| crystal | system | theory | net unpaired spin on all carbon atoms combined [electrons] | net unpaired spin on all silicon atoms combined [electrons] | net unpaired spin on all vanadium atoms combined [electrons] |
|---|---|---|---|---|---|
| 4H-SiC | defect pair of vanadium replacing Si and a C interstitial, 4H, Si(k) site, q = +2, S = 1/2, approx. Cs symmetry | PBEsol on HSE06 geometries | 0.53 | 0.18 | 0.29 |